Computed values

Hole transport in YCu2ScO2Se2 (space group P4mm, tetragonal) was studied in HSE06+SOC, where its Seebeck coefficient α for a doping density of 1e+18/cm³ at 900 K equals 761 μV K⁻¹, its Seebeck coefficient α for a doping density of 1e+19/cm³ at 900 K equals 563 μV K⁻¹, its Seebeck coefficient α for a doping density of 1e+20/cm³ at 900 K equals 366 μV K⁻¹ and its Seebeck coefficient α for a doping density of 1e+21/cm³ at 900 K equals 177 μV K⁻¹.
Negative charge carriers (e⁻) in Zn2Al2S5 (space group P21, monoclinic) was studied in r2SCAN+SOC, where its Seebeck coefficient α for a doping density of 1e+18/cm³ at 900 K equals -588 μV K⁻¹, its Seebeck coefficient α for a doping density of 1e+19/cm³ at 900 K equals -396 μV K⁻¹, its Seebeck coefficient α for a doping density of 1e+20/cm³ at 900 K equals -237 μV K⁻¹ and its Seebeck coefficient α for a doping density of 1e+21/cm³ at 900 K equals -116 μV K⁻¹.
Within r2SCAN+SOC, holes in Nb2Ru3Ge2 (space group R3m) (remark: The undoped crystal's own electrons and holes change the coefficient by 10 μV/K or more up to 10¹⁸ per cm³ at 300 K, up to 10¹⁹ at 600 K and up to 10²⁰ at 900 K, and the second set's often at heavier doping and lower temperature too. Those values, of which some even have their sign reversed, hang on the gap, and on giving electrons and holes the same relaxation time. HSE06 gives these bands a gap of 0.69 eV) is found to have a Seebeck coefficient α for a doping density of 1e+18/cm³ at 900 K of -70 μV K⁻¹, a Seebeck coefficient α for a doping density of 1e+19/cm³ at 900 K of -30 μV K⁻¹, a Seebeck coefficient α for a doping density of 1e+20/cm³ at 900 K of 220 μV K⁻¹ and a Seebeck coefficient α for a doping density of 1e+21/cm³ at 900 K of 155 μV K⁻¹.
Within r2SCAN+SOC, negative charge carriers (e⁻) in Mg2ZnO3 (space group Cmc21, orthorhombic) is found to have a Seebeck coefficient α for a doping density of 1e+18/cm³ at 900 K of -498 μV K⁻¹, a Seebeck coefficient α for a doping density of 1e+19/cm³ at 900 K of -303 μV K⁻¹ and a Seebeck coefficient α for a doping density of 1e+20/cm³ at 900 K of -129 μV K⁻¹.
Hole transport in KCd4As3 (space group R-3m, rhombohedral) was studied in r2SCAN+SOC (remark: The undoped crystal's own electrons and holes change the coefficient by 10 μV/K or more up to 10¹⁹ per cm³ at 300 K, up to 10²⁰ at 600 K and up to 10²⁰ at 900 K, and the second set's often at heavier doping and lower temperature too. Those values, of which some even have their sign reversed, hang on the gap, and on giving electrons and holes the same relaxation time. r2SCAN usually makes a gap too narrow), where its Seebeck coefficient α for a doping density of 1e+18/cm³ at 900 K equals -71 μV K⁻¹, its Seebeck coefficient α for a doping density of 1e+19/cm³ at 900 K equals -59 μV K⁻¹, its Seebeck coefficient α for a doping density of 1e+20/cm³ at 900 K equals 83 μV K⁻¹ and its Seebeck coefficient α for a doping density of 1e+21/cm³ at 900 K equals 93 μV K⁻¹.
Negative charge carriers (e⁻) in Tl2TeCl6 (space group Fm-3m, cubic) was studied in HSE06+SOC, where its Seebeck coefficient α for a doping density of 1e+18/cm³ at 900 K equals -696 μV K⁻¹, its Seebeck coefficient α for a doping density of 1e+19/cm³ at 900 K equals -498 μV K⁻¹, its Seebeck coefficient α for a doping density of 1e+20/cm³ at 900 K equals -301 μV K⁻¹ and its Seebeck coefficient α for a doping density of 1e+21/cm³ at 900 K equals -115 μV K⁻¹.
Electrons in AgNbO(SeO3)2 (space group Cmcm) was studied in r2SCAN+SOC, where its Seebeck coefficient α for a doping density of 1e+18/cm³ at 900 K equals -784 μV K⁻¹, its Seebeck coefficient α for a doping density of 1e+19/cm³ at 900 K equals -586 μV K⁻¹, its Seebeck coefficient α for a doping density of 1e+20/cm³ at 900 K equals -389 μV K⁻¹ and its Seebeck coefficient α for a doping density of 1e+21/cm³ at 900 K equals -196 μV K⁻¹.
Negative charge carriers (e⁻) in Li4SrP2 (space group R-3m, rhombohedral) was studied in r2SCAN+SOC, where its Seebeck coefficient α for a doping density of 1e+18/cm³ at 900 K equals -673 μV K⁻¹, its Seebeck coefficient α for a doping density of 1e+19/cm³ at 900 K equals -476 μV K⁻¹, its Seebeck coefficient α for a doping density of 1e+20/cm³ at 900 K equals -282 μV K⁻¹ and its Seebeck coefficient α for a doping density of 1e+21/cm³ at 900 K equals -116 μV K⁻¹.
Within HSE06+SOC, negative charge carriers (e⁻) in La2W2O9 (space group P-1, triclinic) is found to have a Seebeck coefficient α for a doping density of 1e+18/cm³ at 900 K of -734 μV K⁻¹, a Seebeck coefficient α for a doping density of 1e+19/cm³ at 900 K of -536 μV K⁻¹, a Seebeck coefficient α for a doping density of 1e+20/cm³ at 900 K of -337 μV K⁻¹ and a Seebeck coefficient α for a doping density of 1e+21/cm³ at 900 K of -130 μV K⁻¹.
Hole transport in HgBeSe2 (space group I-42d, tetragonal) was studied in HSE06+SOC, where its Seebeck coefficient α for a doping density of 1e+18/cm³ at 900 K equals 675 μV K⁻¹, its Seebeck coefficient α for a doping density of 1e+19/cm³ at 900 K equals 477 μV K⁻¹, its Seebeck coefficient α for a doping density of 1e+20/cm³ at 900 K equals 286 μV K⁻¹ and its Seebeck coefficient α for a doping density of 1e+21/cm³ at 900 K equals 127 μV K⁻¹.
Negative charge carriers (e⁻) in SrGa4O7 (space group Pmn21, orthorhombic) was studied in r2SCAN+SOC, where its Seebeck coefficient α for a doping density of 1e+18/cm³ at 900 K equals -506 μV K⁻¹, its Seebeck coefficient α for a doping density of 1e+19/cm³ at 900 K equals -310 μV K⁻¹ and its Seebeck coefficient α for a doping density of 1e+20/cm³ at 900 K equals -135 μV K⁻¹.
Within r2SCAN+SOC, hole transport in SrLaAgTe2S (space group Cmcm, orthorhombic) is found to have a Seebeck coefficient α for a doping density of 1e+18/cm³ at 900 K of 635 μV K⁻¹, a Seebeck coefficient α for a doping density of 1e+19/cm³ at 900 K of 445 μV K⁻¹, a Seebeck coefficient α for a doping density of 1e+20/cm³ at 900 K of 257 μV K⁻¹ and a Seebeck coefficient α for a doping density of 1e+21/cm³ at 900 K of 107 μV K⁻¹.